Computed values

rubidium cadmium fluoride [Pm-3m] | LAK | electron effective mass m* 0.44 m0